Within r²SCAN, the 99Ru Mössbauer spectrum of RuV3S6 [P-1] is found to have a δIS (Ru, rel. to Ru metal) of -0.55 mm/s, a Ru quadrupole interaction eQV_zz of 0.40 mm/s, a Vzz(Ru) of 5.10 ×10²¹ V/m² and an electric field gradient asymmetry η at the ruthenium nucleus of 0.20.
Within r²SCAN, the 99Ru Mössbauer spectrum of La8RuRhPt2 [P2/m] is found to have a δIS (Ru, rel. to Ru metal) of 0.41 mm/s, a Ru quadrupole interaction eQV_zz of 0.60 mm/s, a Vzz(Ru) of 7.69 ×10²¹ V/m² and an electric field gradient asymmetry η at the ruthenium nucleus of 1.
The 99Ru Mössbauer spectrum of NbRu2P12 [C2/c] was studied in r²SCAN, where its δIS (Ru, rel. to Ru metal) equals -0.27 mm/s, its Ru quadrupole interaction eQV_zz equals 0.48 mm/s, its Vzz(Ru) equals 6.18 ×10²¹ V/m² and its electric field gradient asymmetry η at the ruthenium nucleus equals 0.68.
The 99Ru Mössbauer spectrum of Y3Ru2Sn7 [Cmmm] was studied in r²SCAN, where its δIS (Ru, rel. to Ru metal) equals -0.50 mm/s, its Ru quadrupole interaction eQV_zz equals -0.17 mm/s, its Vzz(Ru) equals -2.15 ×10²¹ V/m² and its electric field gradient asymmetry η at the ruthenium nucleus equals 0.03.
Within r²SCAN, the 99Ru Mössbauer spectrum of SrRu2Ga2C [P4/mmm] is found to have a δIS (Ru, rel. to Ru metal) of -0.37 mm/s, a Ru quadrupole interaction eQV_zz of -0.37 mm/s, a Vzz(Ru) of -4.72 ×10²¹ V/m² and an electric field gradient asymmetry η at the ruthenium nucleus of 0.70.
Within r²SCAN, the 99Ru Mössbauer spectrum of Rh2RuO6 [P42/mnm] is found to have a δIS (Ru, rel. to Ru metal) of -0.06 mm/s, a Ru quadrupole interaction eQV_zz of 1.21 mm/s, a Vzz(Ru) of 15.6 ×10²¹ V/m² and an electric field gradient asymmetry η at the ruthenium nucleus of 0.97.
Within r²SCAN, the 99Ru Mössbauer spectrum of ScRuIrSn [F-43m] is found to have a δIS (Ru, rel. to Ru metal) of -0.67 mm/s and a Ru quadrupole interaction eQV_zz of 0.00 mm/s.
The 99Ru Mössbauer spectrum of Y2RuGeSi [C2/m] was studied in r²SCAN, where its δIS (Ru, rel. to Ru metal) equals -0.37 mm/s, its Ru quadrupole interaction eQV_zz equals -0.45 mm/s, its Vzz(Ru) equals -5.77 ×10²¹ V/m² and its electric field gradient asymmetry η at the ruthenium nucleus equals 0.92.